- trisilylamine adsorbed on bare Rh(111), coverage 1.01 per nm², reacted: split into Si3NH3 (on Rh) and 6 × H (on Rh), 6 Si-H bonds opened: vdW-DF2 minimum Si-Rh distance between adsorbate Si and surface Rh 2.36 angstrom